DFT results

According to PBEsol, Si$_2$SnGe (space group P31m) (ε$_{biax}$ = -3% in the (0001) plane) has a lattice constant a of 6.819 Å, a length of lattice vector c of 6.788 Å, a crystallographic density D$_x$ of 4.511 g/cm3, an average nearest-neighbor distance of 2.396 Å, a smallest first-neighbour distance of germanium of 2.337 Å and a longest Ge–X distance (X = first-shell neighbor) of 2.635 Å.

According to PBEsol, olivine-type CdLiPO$_4$ (uniaxial ε_[100] = -2.25%, ε$_⊥$ = 0) has an electron effective mass m* of 0.44 m_0.